Computed values

Within r2SCAN meta-GGA, a nanosheet of In₈S₁₁Br (remark: doubtful) is found to have a workfunction of 4.2 eV.
Within SCAN, AuAlSe2 (I-42d) is found to have a hole eff. mass (directional harmonic avg.) of 0.212 m₀.
The Cd_Ti defect in A15 Ti₃Pt (Cd doping level: 4.17%) was studied in HSE12, where its electronic DOS in a window of about ±0.4 eV centered on the Fermi energy equals 0.631 states/eV per atom.
The Cd_Ta defect (site 2 of 2) in 4Hb-TaS₂ (site fraction 1/12) was studied in r2SCAN+D3(BJ), where its ΔE_sub equals 3.7 eV.
Lu substituting for Eu (site 2 of 2) in Eu2SiS4 (P21/m) (25% Lu) was studied in SOGGA (remark: doubtful), where its net spin magnetisation per cell equals 20.69 Bohr magnetons and its maximum atom-resolved spin moment equals 6.600 Bohr magnetons.
Within BLYP, the (010) facet of Ba₂AuCu (Amm2) (9.1 Å thick layer) (remark: doubtful) is found to have an electronic DOS in a window of about ±0.2 eV centered on the Fermi energy of 0.827 states/eV per atom.
Within r2SCAN meta-GGA, the Zn_Fe defect in epsilon-FeSi (site fraction 1/16) (remark: doubtful: the moment doesn't fit the electron count, so bands are partly filled on this k-mesh) is found to have a net spin magnetisation per cell of 12.32 Bohr magnetons and a maximum atom-resolved spin moment of 1.689 Bohr magnetons.
Within r2SCAN+D3(BJ)-ATM, the O_N defect (site 1 of 5) in ScInAl₂N₄ (R3̄m) (O doping level: 4.17%) is found to have a computed largest energy gap near the Fermi level of 1.808 eV and a computed E_LUMO − E_HOMO of 0.000 eV.
Within SCAN+rVV10, the Cd_Sn defect (site 2 of 3) in Mg₄Pd₂Sn₅ (P2/m) (site fraction 1/15) (remark: doubtful: it includes the strain energy of another functional's geometry) is found to have a ΔE_sub of -0.1 eV.
Within revTPSS, ordered Sn₀.₂₅Ge₀.₇₅Te (Amm2) (remark: doubtful: it includes the strain energy of another functional's geometry) is found to have a formation energy of -0.1 eV per atom.
Within DFT-LDA, Zr substituting for I in KIO2F2 (Pca21) (1 in 4) (remark: doubtful) is found to have a net spin magnetisation per cell of 0.334 Bohr magnetons and a maximum atom-resolved spin moment of 0.103 Bohr magnetons.
TaNbC2 (I41/amd) was studied in vdW-DF (remark: doubtful: it includes the strain energy of another functional's geometry), where its formation energy equals -0.7 eV per atom.